First-principles data

crystal & case & functional & remark & result \\
\hline
aluminum-doped ZrO$_2$ in the polar Pca2_1 phase, Al on 12.5% of cation sites with compensating V_O on 3.12% of O sites & (001) film at -2% biaxial strain, one quasi-random Zr28Al4O62 cell & r²SCAN+rVV10 & the polar phase is strongly distorted & effective coordination number of aluminum 5.2; mean bond distance of Al to its bonded neighbours 1.885 Å; effective coordination number of zirconium 6.5; mean bond distance of Zr to its bonded neighbours 2.119 Å; effective coordination number of oxygen 3.2; mean bond distance of O to its bonded neighbours 2.081 Å \\
amorphous 2:1:2 indium-gallium-zinc oxide & nearest metal to an H on metal at interstitial H (charge -1) & r²SCAN & such values missed their lab check; a learned potential made the glass; some sites include a lasting rearrangement of the glass; most sites probably have a lower form & average absolute value of e²qQ/h (C_Q) for ⁷¹Ga at 5 such sites occupied by gallium 16.1 MHz; min abs(C_Q) of ⁷¹Ga for 5 sites with Ga as that atom 10.0 MHz; greatest absolute value of e²qQ/h (C_Q) for ⁷¹Ga among 5 such sites occupied by gallium 22.7 MHz; site-to-site variation (1σ) in the magnitude of the ⁷¹Ga nuclear quadrupole coupling constant C_Q among 5 gallium sites 5.8 MHz \\
breaking of the V-O bond in a cluster model of V$_2$O$_5$, VO(OH)$_2$-OVO(OH)$_2$, on reaction with HCl in the aqueous phase & 3 further explicit waters, etchant at 1 mol/L, its parts already together, a path on which the metal first binds the new group & ωB97M-V/SMD//B3LYP-D4 & this method missed its lab check; the metal has fewer neighbors than in many solids, so may react far more easily than its film; the metal may hold too few waters; ωB97M-V's barriers on metals are below measured ones; forms with a further bridge, which can be much lower, were left out & Gibbs free energy barrier at 25 °C (largest rise from the reactants or any preceding minimum) 47.7 kJ mol⁻¹; log10 of the per-bond transition state theory rate in s⁻¹ at 25 °C with 1 M preformed etchant complex 4.4 \\
O-doped wurtzite AlN with O on 6.25% of anion sites and charge-compensating vacancies on 2.08% of cation sites & (0001) film at -1% biaxial strain, Al47N45O3 cell, uniform polarization reversal through the layered hexagonal structure & r²SCAN & not checked against measurements & ferroelectric switching barrier 486.5 meV per formula unit; energy difference between the reversed and initial states at fixed dopant positions 0.0 meV per formula unit \\
amorphous Ga2O3 & Ga atom (with a share of the trapped electrons; neighbours O at 1.91, 1.95 and 1.97 Å; nearest metal Ga at 2.50 Å; 1.67 Å from the defect) at an O vacancy holding one H (charge -1; as H on metal; the missing O was bonded to 3 Ga; nearest metals Ga at 1.7 Å, Ga at 1.9 Å, Ga at 2.1 Å, Ga at 3.1 Å and Ga at 3.3 Å) & r²SCAN ΔSCF & not checked against measurements; a learned potential made the glass; metals trap two of the electrons; includes a lasting rearrangement of the glass; without the cell's charged background, about 0.2 eV higher per unit of positive charge & Ga 2p chemical shift in binding energy, referenced to the average of all Ga sites in the defect-free film -0.12 eV \\
unpassivated hexagonal La$_2$O$_3$(0001) & etch step HF(g) → F (on 1 La) + H (on 1 O) (HF splitting its H-F bond, starting over La and O), 1.20 nm² cell & HSE06-D3(BJ)//r²SCAN+rVV10 & not checked against measurements & energy of the product state with respect to the non-interacting reactants -1.47 eV \\
oxygen interstitial near the heterointerface of an amorphous HfO$_2$ film on amorphous InGaZnO$_4$ & 1.1 Å into the amorphous HfO2 from interface 2, bonded to 1 Hf + 1 O + 1 Zn at charge +2, bonded to 3 Hf at charge -2 & HSE & one site in one model; one charge is only metastable; this method missed its lab check; includes rebonding & ΔQ between the relaxed geometries of charge states 0 and -1 7.1 amu^½ Å \\
bare (110)-oriented tantalum surface & Cl atom (bonded to Hf, and to Ta of the surface; one of 2 alike) of intact adsorbed HfCl4, coverage 0.81 per nm² & r²SCAN ΔSCF on r²SCAN+rVV10 geometries & not checked against measurements; partly dissociated, with a bond stretched by over 18% & BE(Cl 2p3/2) + Φ(adsorbate-free surface) − BE(Cl 2p3/2, Cl bonded to Hf in HfCl$_4$ gas) -1.90 eV; Cl 2p3/2 BE shift, initial-state part (adsorbate-free surface WF added, reference: Cl bonded to Hf in gas-phase HfCl$_4$) 0.68 eV; Cl 2p3/2 BE shift due to final-state effects, referenced to Cl bound to Hf in HfCl$_4$ vapor (WF of the adsorbate-free surface added to the BE) -2.58 eV \\